r2SCAN-D4//ωB97X-D3(BJ) gives the gas-phase dissociative ionization e⁻ + Te(NEtMe)2 → Te(NEtMe)⁺ + NEtMe + 2 e⁻ (remark: not checked against measurements; a ground state's spin is unsure) a thermochemical threshold at 0 K of 8.76 eV. PBE0-D3(BJ)//ωB97X-D3(BJ) predicts that the gas-phase dissociative ionization e⁻ + PMe2(tBu) → PMe2 + tBu⁺ + 2 e⁻ (remark: not checked against measurements) has a thermochemical threshold at 0 K of 9.35 eV. ωB97M-V//ωB97X-D3(BJ) predicts that the gas-phase dissociative electron attachment e⁻ + ZrCl3(dmae) → ZrCl2(dmae)⁻ + Cl (dmae: 2-dimethylaminoethoxo) (remark: not checked against measurements) has a thermochemical threshold at 0 K of 4.38 eV. CCSD(T)//ωB97X-D3(BJ) predicts that the reaction TaF$_5$(AsH$_3$)(g) + e⁻ → TaF$_4$(AsH$_3$)⁻(g, weakly bound fragment complex) + F(g) (remark: not checked against measurements) has a thermochemical threshold at 0 K of 4.26 eV. B2GP-PLYP-D3(BJ)//ωB97X-D3(BJ) predicts that the gas-phase ion-pair formation e⁻ + VO(OEt)3 → VO(OEt)2⁻ + OEt⁺ (rearranged) + e⁻ (remark: not checked against measurements) has a thermochemical threshold at 0 K of 9.52 eV. PBE0-D3(BJ)//ωB97X-D3(BJ) gives the gas-phase dissociative electron attachment e⁻ + SbCl2(NHtBu) → SbCl(NHtBu)⁻ + Cl (remark: not checked against measurements) a thermochemical threshold at 0 K of 2.04 eV. PBE0-D3(BJ)//ωB97X-D3(BJ) predicts that the gas-phase dissociative ionization e⁻ + PH(NMe2) → PH + NMe2⁺ (rearranged) + 2 e⁻ (remark: not checked against measurements) has a thermochemical threshold at 0 K of 8.77 eV. PBE0-D3(BJ)//ωB97X-D3(BJ) predicts that the gas-phase dissociative electron attachment e⁻ + SbCl3(NMe3) → SbCl2(NMe3)⁻ + Cl (remark: not checked against measurements) has a thermochemical threshold at 0 K of 1.92 eV. ωB97M-V//ωB97X-D3(BJ) gives YCl$_3$⁻ formation by DEA to YCl$_3$(py) with loss of pyridine in the gas phase (py: pyridine) (remark: not checked against measurements) a thermochemical threshold at 0 K of 0.18 eV. CCSD(T)//ωB97X-D3(BJ) predicts that the gas-phase dissociative ionization e⁻ + TiF2(NMe2) → TiF2 + NMe2⁺ (rearranged) + 2 e⁻ (remark: not checked against measurements) has a thermochemical threshold at 0 K of 9.65 eV. CCSD(T)//ωB97X-D3(BJ) gives the gas-phase dissociative electron attachment e⁻ + GaCpCl2 → GaCpCl + Cl⁻ (remark: not checked against measurements) a thermochemical threshold at 0 K of 0.63 eV. B2GP-PLYP-D3(BJ)//ωB97X-D3(BJ) predicts that the gas-phase dissociative electron attachment e⁻ + VH(vinyl)3 → VH(vinyl)2⁻ (rearranged) + C2H3 (remark: not checked against measurements) has a thermochemical threshold at 0 K of 1.35 eV.